compound, system, theory, remark, "core-level W 4f7/2 binding energy (from the Fermi level, calibrated to one measured line) [eV]", core-level W 4f7/2 binding-energy shift (relative to the substrate's own line) [eV]
W(110) (clean surface), "surface W atom (bonded to 10 W, and to O of the adsorbate; 0.1 Å above the adsorbate-free surface's top heavy atom) beside intact adsorbed RuCpEt(CO)2, surface coverage 0.88 nm⁻²", PBEsol ΔSCF on r²SCAN+rVV10 geometries, "its lab check passed, but had no case like this", 31.42, 0.02